La2GeI2 (R-3m), temperature: 300, bands: hse06, carriers: holes, doping: 19 by derived from HSE06 and from r2SCAN's bands fitted to HSE06's (with spin-orbit coupling) => calculated band gap with spin-orbit coupling 0.61 eV
pyrite-type MgSe2 (Pa-3), temperature: 300, carriers: holes, doping: 19 by r2SCAN's bands with HSE06's correction to the gap (with spin-orbit coupling) => calculated band gap with spin-orbit coupling 2.63 eV
AlCuI4 (I-4), temperature: 300, bands: hse06, carriers: holes, doping: 19 by derived from HSE06 and from r2SCAN's bands fitted to HSE06's (with spin-orbit coupling) => calculated band gap with spin-orbit coupling 3.57 eV
CaO, temperature: 300, bands: hse06, carriers: holes, doping: 19 by derived from HSE06 and from r2SCAN's bands fitted to HSE06's (with spin-orbit coupling) => calculated band gap with spin-orbit coupling 5.30 eV; vs measured: band gap 6.9 eV (direct, optical)